DFT (r2SCAN) predicts that a neutral vacant nickel site (site 2 of 3) in La₂Ni₃P₄ [#115] (periodic cell with 36 atoms) has an average outward displacement of the defect's nearest neighbors of 0.016 Å and a maximum host-atom displacement of 0.062 Å. r2SCAN+SOC gives the (100) surface of TaIr₅ [#65] (5.8 Å thick film) a work function Φ of 5.1 eV. DFT (r2SCAN) gives carbon incorporated on the nitrogen sublattice (site 3 of 3) in Ga₂NAs [#6] (1 out of 6) an electronic density of states near the Fermi level (within about 0.4 eV) of 0.093 states/eV per atom. r2SCAN+rVV10 predicts that a neutral vacant manganese site in YMn₂Al₅ [#139] (32-atom supercell, elemental reference states) (remark: doubtful: it includes the strain energy of another functional's geometry) has an E_f of 1.5 eV. DFT (r2SCAN) gives the (110) surface of SrAuBi [F-43m] (5.0 Å film) an E_vac − E_CBM of 2.7 eV. DFT (r2SCAN) predicts that a neutral vacant lanthanum site in LaAuGa₂ [#166] (32-atom supercell, elemental reference states) has an E_f of 3.9 eV. HSE03 predicts that carbon incorporated on the boron sublattice in Pt₃B [#17] (1 out of 8) has an electronic density of states near the Fermi level (within about 0.4 eV) of 0.357 states/eV per atom. DFT-PBEsol predicts that Ti₄Hf₂Ir₄Co₂AlGa₃ [#42] has a cell volume per atom of 15 Å^3/atom.